Simulation summary

1. polar orthorhombic Hf<sub>0.5</sub>Zr<sub>0.5</sub>O<sub>2</sub> whose cation sites are 12.5% Gd and 6.25% Ge, with 3.12% of the O sites vacant to compensate, 0 GPa, Hf<sub>13</sub>Zr<sub>13</sub>Gd<sub>4</sub>Ge<sub>2</sub>O<sub>62</sub> quasirandom supercell, single configuration: HSE06 hybrid DFT (remark: not checked against measurements; 4f levels left out) computed E<sub>gap</sub> (counting any defect levels) 5.31 eV
2. polar orthorhombic (Pca21) Hf0.5Zr0.5O2 with La on 6.25% of the cation sites and compensating vacancies on 1.56% of the O sites, (001) film at +3% biaxial strain, one quasi-random Hf15Zr15La2O63 cell, single domain, axis 1 the long one and 3 along the polarization as counted from fluorite: DFT-LDA (remark: not checked against measurements) piezoelectric coefficient e<sub>33</sub> -2.44 C m⁻², piezoelectric coefficient e<sub>31</sub> -3.12 C m⁻², piezoelectric coefficient e<sub>32</sub> -2.16 C m⁻², piezoelectric coefficient e<sub>15</sub> -0.67 C m⁻², piezoelectric coefficient e<sub>24</sub> 0.37 C m⁻²